First-principles data

Sr$_2$Cs$_2$PAs (P4mm, #99), -2.25% (001) biaxial strain by HSE06 hybrid DFT → theoretical lowest direct bandgap 1.969 eV, E(ε) − E(0) 5.025 meV atom⁻¹, half-trace of the in-plane stress tensor (compression negative) -0.832 GPa
Hf$_3$Br$_2$Cl$_4$ (P3m1, #156), -2.25% (0001) biaxial strain by HSE06+D3 → V/N 22 Å³/atom